Computed values

Formula, System, Method, Number of gauche defects in the chains [per cell], Average number of bonds to the surface [per molecule], Average length of the bonds between the molecule's sulfur and surface aluminum [angstrom]
adsorbate-free Al(111) surface, "ordered monolayer of the thiol C8H18S (R-SH → RS* + ½ H2, R = octyl), Γ = 4.15 molecules nm⁻², 2/cell", rev-vdW-DF2, 0, 2, 2.46